Simulation summary

Compound; Symmetry; Case; Theory; Remark; Electron affinity (EA) [eV]; measured
GaAlN2; -; thin film exposing the (11-20) face, thickness t ≈ 8 Å; DFT-PBEsol; -; 3.7; -
Bi2Te3; R-3m; sheet, 3 layers; r²SCAN+D4; -; 4.3; Bi2Te3 (R-3m): electron affinity = 5.2 eV
In2SeS; R3m; freestanding sheet, 4 layers thick; DFT (LDA); doubtful; 5.5; -
Ge3SSeTe; Cm; (010) surface, 10.0 Å thick film; DFT-PBE; -; 4.2; -
tetragonal HfO2; -; (100) surface, 10.8 Å thick film; HSE06@PBE; -; 1.4; HfO2 (phase not stated): electron affinity = 2.7 eV
Pb2SSe; C2/m; (010) surface, 4.2 Å thick film; DFT-PBEsol; -; 3.1; -
LiAlO2; P41212; (001) surface, 6.3 Å film; hybrid DFT (HSE06); -; 2.1; -
2H-CuScO2; P63/mmc; (11-20) surface, 8.0 Å film; DFT-PBE; -; 2.1; -